DFT results

We ran r2SCAN0 on an As substitutional on N in RbVN$_{2}$ (Fd$\bar{3}$m) (on 1 of 16 sublattice sites) and found that its theoretical largest spacing between adjacent energy levels near the Fermi level is 1.609 eV and its theoretical E$_{LUMO}$ − E$_{HOMO}$ is 1.609 eV. When a neutral missing Al atom (site 3 of 4) in Sc$_{2}$GaAl$_{5}$N$_{8}$ (Cm) (calculated in a cell of 32 atoms) is calculated with revPBE0 (remark: doubtful), the theoretical largest spacing between adjacent energy levels near the Fermi level is 2.213 eV. We ran HSE06 on an In substitutional on Si in Ag$_{4}$SiO$_{4}$ (silver orthosilicate) (P4$_{2}$/n) (on 1 of 4 sublattice sites) and found that its theoretical largest spacing between adjacent energy levels near the Fermi level is 1.693 eV and its theoretical E$_{LUMO}$ − E$_{HOMO}$ is 0.000 eV. We ran r2SCAN+D3(BJ) on Y substituting for Sr in SrO2 (Cmcm) (1 in 12) and found that its theoretical largest spacing between adjacent energy levels near the Fermi level is 1.572 eV and its theoretical E$_{LUMO}$ − E$_{HOMO}$ is 1.572 eV.